Computed values

We ran DFT (PBEsol) on AmOCl (space group P4/nmm, tetragonal) and found that its total magnetic moment per atom is 2.00 μB/atom.
When Sr₂CuGe (space group R3m, rhombohedral) is calculated with r2SCAN meta-GGA (remark: doubtful: two programs disagree under PBEsol), the total magnetic moment per atom is 0.10 μB/atom.